reaction Rh(CH2CHCH2)3* + O* → Rh(CH2CHCH2)2* + CH2CHCH2O* on Rh(111) precovered with 5.7 CO per nm², 1.57 nm² of surface per periodic cell
functional: RPBE//rev-vdW-DF2
remark: an adsorbed state may be short-lived; the barrier may be too low, as DFT didn't follow the whole path; DFT didn't follow the whole path
E_act vs. separately adsorbed reactants: 1.56 eV